formula; symmetry; functional; ρ_calc [g/cm^3]; mean distance to the closest neighbouring atom [Å]; unit-cell parameter a [Å]; lattice parameter c [Å]; average distance from Al to its 4 nearest neighbors [Å]; average distance from In to its 4 nearest neighbors [Å]
AlIn2B3N6; P31m; DFT (PBEsol); 5.367; 1.682; 5.158; 5.010; 1.846; 2.061